First-principles data

crystal, method, remark, result
"Fd-3m NdPt2(110) on Fm-3m Au(111), fit 2", r2SCAN+rVV10, -, W_sep 2.68 J m-2; shortest distance across the interface 2.59 angstrom; work function of the film minus that of the substrate -1.85 eV
Ir3Y gate electrode on HfO2, DFT-r2SCAN, a learned potential made the glass, work function of the separated electrode 3.12 eV; unrelaxed work of separation 3.35 J m-2
"trigonal Si3N4(10-10) on perovskite CaSnO3(100), fit 2", r2SCAN+rVV10, -, W_sep 3.70 J m-2; shortest distance across the interface 1.63 angstrom; interface dipole 2.84 eV
SiGe(001) contacted by Cd, r2SCAN with HSE06 band edges, -, n-type barrier height 0.928 eV; p-type barrier height 0.107 eV
Tl(0001) in contact with TiO2(110) (rutile type), r2SCAN+rVV10, -, separation between the metal and substrate slabs 2.19 angstrom
"chalcopyrite MgGeP2(110) on PbFCl-type LaSF(001), fit 2", r2SCAN+rVV10, -, W_sep 0.774 J m-2; shortest distance across the interface 2.42 angstrom; interface dipole 0.381 eV
orthorhombic SrSn(010) on hexagonal NiSb(0001), r2SCAN+rVV10, -, shortest distance across the interface 2.51 angstrom; work function of the film minus that of the substrate -2.48 eV
"cubic ScF3(110)/cubic Si(100) stack, fit 4", r2SCAN+rVV10 with HSE06 band edges, -, valence band offset ΔE_v (positive if lower in the substrate) -6.40 eV; conduction band offset ΔE_c (positive if lower in the substrate) 1.28 eV